According to r2SCAN meta-GGA, cleavage fracture on a (111) plane decorated with Pt_Rh substitutional defects in Rh [Fm-3m] (Pt coverage 4.0 atoms nm⁻² or 1 per 4 primitive 1×1 cells, no net cell charge, cleavage through a 2.19 Å interlayer gap) (remark: not checked against measurements; r2SCAN probably overstates the clean faces' magnetism) has a change in work of separation per Pt solute atom vs. the undoped crystal, without surface relaxation of -0.38 eV, a theoretical cohesive strength for rigid-block separation of 33.2 GPa and a relative change in peak traction with respect to the pure crystal of -3.8 %.